| Compound | Case | Functional | Remark | Harmonic wavenumber (intensity-weighted mean) [cm-1] |
|---|---|---|---|---|
| α-cristobalite SiO₂(101) with a single-silanol density of 4.9 nm⁻² | band of the antisymmetric C-H stretch of CH3 bonded to Hf (2 modes per cell) at the reacting site after the step O-H* + Hf(MeCp)2Me(OMe) → O-Hf(MeCp)Me(OMe)* + MeCpH, in-plane cell area of 1.6 nm² | DFT-PBEsol | such values missed their lab check in r2SCAN+rVV10; the product may have lower forms | 3008 |